Q: What does RPBE//r²SCAN+rVV10 give for an inhibitor layer of trimethylamine (bound by NMe3 → C3H8N* + ½ H2) on Ru(0001) (clean surface) (cell footprint 1.57 nm²) (remark: r2SCAN+rVV10 missed its lab check on layers' densities and losses)?
A: The ΔE per molecule added, θ = 0 → 0.6 nm⁻² is 0.21 eV, the ΔE per molecule added, θ = 0.6 → 1.3 nm⁻² is 0.39 eV, the ΔE per molecule added, θ = 1.3 → 1.9 nm⁻² is 0.50 eV, the ΔE per molecule added, θ = 1.9 → 2.5 nm⁻² is 0.78 eV and the ΔE per molecule added, θ = 2.5 → 3.2 nm⁻² is 1.57 eV.

Task: estimate the rev-vdW-DF2 result for an ordered monolayer of the carboxylic acid C13H23F3O2 (R-COOH → RCOO* + H*, R = 12,12,12-trifluorododecyl, H* on a surface anion) on bare (1̄11)-oriented monoclinic HfO₂ surface (remark: not checked against measurements; a small difference, which magnifies errors).
Answer: ΔE_rxn per additional molecule for a coverage change from 2.29 to 4.58 nm⁻² (exothermic if negative) -2.1 eV